With r²SCAN, we obtain for Zr3NiO [Cmcm] (+2.25% biaxial strain in the (010) plane) a unit cell dimension a of 3.410 Å, a cell length b of 10.75 Å, a c-axis length of 8.987 Å, a ρ_calc of 7.021 g/cm3, a mean NN distance of 2.384 Å and a shortest center-to-vertex distance in the Ni coordination polyhedron of 2.662 Å. Calculations on LaAlSe2 (lanthanum aluminum selenide) [Cm, #8] (P = 6 GPa) with GW (G₀W₀@r2SCAN) yield a strong-absorption edge at α = 10 × 10⁴ cm⁻¹ of 2.062 eV, a spectral reflectance at 589 nm of 37.45 %, a real refractive index (589 nm) of 4.075, an Im(ñ) at 589 nm of 0.548, a real refractive index (193 nm) of 2.556 and an Im(ñ) at 193 nm of 2.222. Calculations on hcp Ar [P63/mmc] with RS-DDH yield a theoretical band-gap energy of 14.1 eV. Experiment gives Ar (solid, Fm-3m) a band gap of 14.16 eV. Calculations on B4BiAsSb2 [Amm2, #38] with r²SCAN yield a volume of 18 A^3/atom. Calculations on MgBr2 (magnesium bromide) [I-42d, #122] with PET-OMAD-S (machine-learned potential) yield a volume of 34 A^3/atom. With vdW-DF-cx, we obtain for MnBa2B2O6 [C2/m, #12] (collinear AFM, moments changing sign from one (001) plane to the next) a largest local spin magnetic moment μ_spin of 4.550 μ_B. Calculations on LaAuZnSb2 (lanthanum gold zinc antimonide) [P3m1, #156] (at the lattice parameters of LaAuZnAs2) with LDA yield a D(E) averaged from about 0.2 eV below to about 0.2 eV above EF of 0.123 states/eV per atom. Calculations on AlGa6N2Sb5 [Cm, #8] with LDA yield a D(E) averaged from about 0.4 eV below to about 0.4 eV above EF of 0.115 states/eV per atom. With TASK, we obtain for NaAu5Zn intermetallic [I-4m2, #119] (at the lattice parameters of SrAu5Zn) (remark: doubtful: the k-mesh, or the interpolation on it, may be too coarse) a D(E) averaged from about 0.2 eV below to about 0.2 eV above EF of 0.235 states/eV per atom. With PBEsol, we obtain for Ti3Ni4 [I4/mmm] an enthalpy of formation of -0.4 eV per atom. Calculations on ErFeGa5 intermetallic [P4/mmm, #123] with HSE03 yield a theoretical band-gap energy of 0.0 eV. Calculations on RaMgBiH [P3m1] with WC yield a hole eff. mass (directional harmonic avg.) of 0.323 m0.